DFT results

1. GeSe with an amorphous structure, reaction Ge-Ge + H2S → Ge-SH + H-Ge of one molecule with one Ge-Ge bond, at one 2.59 Å bond selected for low transition-state energy, attacked Ge coordinated by 3 Se and 1 Ge, leaving Ge by 2 Se and 2 Ge, its other bonds at 95°, 100° and 168° to the breaking bond: r2SCAN+rVV10 (remark: this method missed its lab check on reaction energies; a learned potential made the glass; other bonds change too) free energy of reaction (each gas at 1 bar, 25 °C) 1.08 eV, free energy of reaction (each gas at 1 bar, 400 °C) 1.69 eV, free energy of reaction (each gas at 1 bar, 900 °C) 2.45 eV